Calculated properties

transition-state theory on r²SCAN+rVV10 run on hydroxylated m-ZrO₂(1̄11) surface (4.5 bridging OH/nm²), reaction C4H9S* + H2 → BuSH + H* at a full inhibitor layer of butanethiol (bound by BuSH + OH* → C4H9S* + H2O; 3.0 per nm²), 1.33 nm² slab cell, gas phase at 10 Pa (remark: this method missed its lab check on layers' densities and losses; a higher saddle may lie on the way; the loss may only thin the layer; the reference surface relaxed to a lower form; the surface rearranged as it relaxed) finished: base-10 logarithm of the per-site net rate in s⁻¹ at 150 °C, assuming no competing reactions = -14.3, base-10 logarithm of the per-site net rate in s⁻¹ at 250 °C, assuming no competing reactions = -10.0, base-10 logarithm of the per-site net rate in s⁻¹ at 350 °C, assuming no competing reactions = -7.2, base-10 logarithm of the per-site net rate in s⁻¹ at 450 °C, assuming no competing reactions = -5.1